First-principles data

PBE run on Na3H6NbO7 (R3, no. 146) finished: ρ = 2.653 g/cm^3, nearest-neighbor distance averaged over all atoms = 1.471 Å, unit-cell parameter a = 8.741 Å, length of lattice vector c = 7.945 Å, avg. NN distance at the Nb site (4 neighbors) = 1.867 Å
MACE-MPA-0 (machine-learned potential) run on InCu2Sb (Pmma, no. 51) finished: atomic volume = 19 A^3/atom